Computed values

Cs2SrZn2S4 [C2/m]
functional: LDA
remark: doubtful
directionally averaged hole effective mass (harmonic mean): 0.811 m0

In5P3S3 [Pmm2]
functional: r2SCAN
remark: doubtful
directionally averaged hole effective mass (harmonic mean): 1.348 m0

Cs2TeS2 [Cmc2_1]
functional: PBEsol
directionally averaged hole effective mass (harmonic mean): 1.325 m0
G_VRH: 9.71 GPa
Hill-averaged Young's modulus: 24.18 GPa
ν_H: 0.245
aggregate compressional wave velocity V_P: 2.542 km s⁻¹

CaBi2O6 [P-31m]
functional: r2SCAN
directionally averaged hole effective mass (harmonic mean): 3.610 m0

CsKCdS2 [P3m1]
functional: LDA (VWN)
directionally averaged hole effective mass (harmonic mean): 2.128 m0

SnPbYI7 [Cm]
functional: TASK
directionally averaged hole effective mass (harmonic mean): 1.707 m0

MgZn2SSe2 [I-4m2]
functional: PBEsol+D3
directionally averaged hole effective mass (harmonic mean): 0.358 m0

SrCa2Te3 [P-3m1]
functional: GLLB-SC
directionally averaged hole effective mass (harmonic mean): 0.406 m0

AlB4P4Sb [I-4]
functional: r2SCAN
directionally averaged hole effective mass (harmonic mean): 0.360 m0

KSrP [F-43m]
functional: TASK
remark: doubtful
directionally averaged hole effective mass (harmonic mean): 1.859 m0

CaMgTe2 [R-3m]
functional: MGGAC
directionally averaged hole effective mass (harmonic mean): 0.429 m0

RbBTiO4 [F-43m]
functional: PBEsol
remark: doubtful
directionally averaged hole effective mass (harmonic mean): 1.538 m0

Cd5HgSe3Te3 [P3m1]
functional: TASK
directionally averaged hole effective mass (harmonic mean): 0.282 m0

Be2Zn2S3Se [Pm]
functional: r²SCAN+D4
directionally averaged hole effective mass (harmonic mean): 0.522 m0

GaVO4 [C2/m]
functional: HSE12
directionally averaged hole effective mass (harmonic mean): 1.661 m0
G_VRH: 62.04 GPa
Hill-averaged Young's modulus: 162.5 GPa
largest normal-mode wavenumber at the simulation cell's Brillouin-zone center: 1029 1/cm
ν_H: 0.309
aggregate compressional wave velocity V_P: 7.033 km s⁻¹

Be5Se2Te3 [I-4m2]
functional: MGGAC
directionally averaged hole effective mass (harmonic mean): 0.393 m0